BaAu3Ge (C2/m), Zn substituting for Au (4-fold site), 1 in 18 by r2SCAN meta-GGA -> lattice constant a 9.112 Å, lattice constant b 9.175 Å, lattice constant c 5.584 Å, mean distance from the doped site to its 4 nearest neighbours 2.656 Å, change in volume per atom -0.709 %